Computed values

1. BiO2 in I41/amd: MACE-MPA-0 (machine-learned potential) formation enthalpy -1.15 eV per atom
2. CaNb2In4 in I4/mmm: OFR2 formation enthalpy -0.20 eV per atom
3. TiZnGa2 in #123: WC formation enthalpy -0.43 eV per atom
4. Co5Ni in Cmmm: r2SCAN (remark: doubtful: it includes the strain energy of another functional's geometry) formation enthalpy 0.00 eV per atom
5. Ni5GeS2 in #139: N12 (remark: doubtful: it includes the strain energy of another functional's geometry) formation enthalpy -0.45 eV per atom
6. BaSr2MgTe4 in P2/m: HSE06 (remark: doubtful: it includes the strain energy of another functional's geometry) formation enthalpy -1.64 eV per atom
7. Y2Pt4ZnGa3 in #115: r2SCAN formation enthalpy -1.03 eV per atom
8. ScAsO3 in #160: r²SCAN+D3(BJ) formation enthalpy -2.56 eV per atom